Calculated properties

PBEsol predicts that the (110) surface plane of tetragonal Co2PtPd (#123) (7.5 Å film) has a DOS within ~0.2 eV of E_F of 1.463 states/eV per atom, an electron spin polarization in an energy window around E_F of -71.18 % and a maximum local spin moment of 2.093 μB. PBEsol gives the (11-20) surface plane of rhombohedral Ba2Pt6AlP (#166) (6.5 Å film) a DOS within ~0.2 eV of E_F of 0.596 states/eV per atom. PBEsol predicts that Mn2Co3Al (Cmmm) has a DOS within ~0.2 eV of E_F of 0.432 states/eV per atom, an electron spin polarization in an energy window around E_F of 90.08 % and a maximum local spin moment of 2.625 μB. PBEsol gives a (100)-oriented slab of CaInN (about 11 Å thick (on the ordered crystal's own axes), with Hg for the outermost In) a DOS within ~0.2 eV of E_F of 0.466 states/eV per atom. MS-B86bl predicts that the (11-20) surface plane of rhombohedral ZrTiAs2 (#160) (7.3 Å film) has a DOS within ~0.2 eV of E_F of 0.563 states/eV per atom. r2SCAN+SOC predicts that tetragonal HgSb2 (#141) (remark: doubtful) has a DOS within ~0.2 eV of E_F of 0.356 states/eV per atom. PBEsol predicts that the (11-20) surface plane of rhombohedral Sr2MgZn (#160) (9.5 Å film) has a DOS within ~0.2 eV of E_F of 1.088 states/eV per atom. LDA predicts that the (0001) surface plane of hexagonal MgIn2As2 (#194) (8.6 Å film) has a DOS within ~0.2 eV of E_F of 0.711 states/eV per atom. HISS predicts that the (11-20) surface plane of rhombohedral Hf3C2 (#166) (9.8 Å film) has a DOS within ~0.2 eV of E_F of 0.469 states/eV per atom. N12 predicts that the (110) surface plane of tetragonal AuCu2 (#139) (10.8 Å film) has a DOS within ~0.2 eV of E_F of 0.302 states/eV per atom. r2SCAN gives a (10-10) film of FePt2 (about 15 Å thick) a DOS within ~0.2 eV of E_F of 0.578 states/eV per atom, an electron spin polarization in an energy window around E_F of -40.13 % and a maximum local spin moment of 3.482 μB. r2SCAN predicts that the (10-10) surface plane of hexagonal Co3Ni3Cu (#176) (11.3 Å film) has a DOS within ~0.2 eV of E_F of 0.856 states/eV per atom, an electron spin polarization in an energy window around E_F of -70.88 % and a maximum local spin moment of 2.152 μB.